ullmannite-type IrSbSe
functional: HSE06
energy of formation: -0.68 eV per atom

CoNi4Ag3 in Cmmm, orthorhombic
functional: N12
volume: 12.9 Å³ per atom

In2Ga3P2Sb3 in Cm, (010) surface, 8.5 Å film
functional: vdW-DF3-opt1
ionization potential: 5.00 eV

ordered In0.75Al0.25P0.75Sb0.25 in Pm, monoclinic, Bi on the Sb site (Bi(Sb)), substitution level 1/4
functional: OFR2
theoretical gap between filled and empty levels: 0.083 eV

CoNiW2P4 in P-3m1, trigonal, (10-10) slab, 8.6-Å-thick slab
functional: PBEsol
work function: 5.05 eV

Ta2VFe3 in R-3m, rhombohedral
functional: SOGGA
density of states within about 0.4 eV of the Fermi level: 1.221 states/eV per atom
spin polarisation near the Fermi level: -13.26 %
largest spin moment on one atom: 1.315 μB

VSnPtS6 in Cm
functional: rVV10
density of states within about 0.4 eV of the Fermi level: 0.425 states/eV per atom
spin polarisation near the Fermi level: 70.02 %
largest spin moment on one atom: 1.103 μB

K6O2Se in P-31m, trigonal, (11-20) slab, 6.9-Å-thick slab
functional: LDA
electron affinity: 0.70 eV

ordered Sn0.5Ge0.4Si0.1 in Cm, monoclinic
functional: HSE06
density of states within about 0.4 eV of the Fermi level: 0.032 states/eV per atom

HfNbMo2N4 in P3m1, trigonal, neutral vacancy on the Mo sublattice (V(Mo)) (site 1 of 2), vs. pure elements, 32 atoms/cell
functional: r2SCAN+SOC
remark: doubtful: it includes the strain energy of another functional's geometry
defect formation energy: -0.96 eV

HPbOI in C2/m, sheet, 3 layers
functional: BEEF-vdW
electron affinity: 3.74 eV

Co3Ni4Al7 in P4mm, tetragonal, Fe on the Al site (Fe(Al)) (site 1 of 7), 7.14% Fe-doped
functional: r2SCAN
remark: doubtful: the cells may be in different spin or electronic states, so their differences needn't come from the stated change
mean distance from the doped site to its 8 nearest neighbours: 2.462 Å
change in volume per atom: 0.344 %

AlBN2 in R3m, rhombohedral, (11-20) slab, 4.3-Å-thick slab
functional: vdW-DF-cx
ionization potential: 4.83 eV

HfSnO4 in Pmmm, orthorhombic, neutral vacancy on the Hf sublattice (V(Hf)) (site 2 of 2), 24-site supercell
functional: HSE06
remark: doubtful
theoretical widest gap near the Fermi level: 1.215 eV

Sb2STe2 in Cm, monoclinic, neutral interstitial S (S(i)), vs. pure elements, 30 atoms/cell
functional: PET-OMAD-S+D3(BJ) (machine-learned potential)
defect formation energy: 1.20 eV

Au3Ag7 in C2/m, monoclinic, (100) slab, 7.9-Å-thick slab
functional: HSE12s
theoretical band gap: 0.00 eV

ZnTa2O6 in P42/mnm, (001) surface, 9.2 Å film
functional: OFR2
ionization potential: 7.60 eV

Ti2Pd3In in P-3m1, Zr substituting for Ti (next to 3 In, 8 Pd and 3 Ti), 1 in 12
functional: r2SCAN
density of states within about 0.4 eV of the Fermi level: 0.835 states/eV per atom

Pd4AuZn5 in P4/mmm, tetragonal, (110) slab, 6.1-Å-thick slab
functional: r2SCAN+rVV10+SOC
remark: doubtful: it includes the strain energy of another functional's geometry
surface energy: 1.64 J/m²

WCr, (001) thin film, with a thickness of about 12 Å
functional: LDA
theoretical band gap: 0.00 eV

ordered Hg0.4Zn0.6Se in Cm, monoclinic, neutral antisite Se on the Hg sublattice (Se(Hg)) (site 2 of 2), 30-site supercell
functional: HSE06
mean outward shift of the defect site's first shell of neighbours: 0.015 Å
largest shift of a host atom: 1.194 Å

TiAg2Al in P4/mmm, tetragonal
functional: PBEsol
energy of formation: -0.06 eV per atom

Y4Ni2SiGe3 in Cm
functional: r2SCAN
density of states within about 0.4 eV of the Fermi level: 0.602 states/eV per atom

Ta3Pd2 in I4/mmm, tetragonal, Au on the Pd site (Au(Pd)), 10% Au-doped
functional: HSE06
density of states within about 0.4 eV of the Fermi level: 0.533 states/eV per atom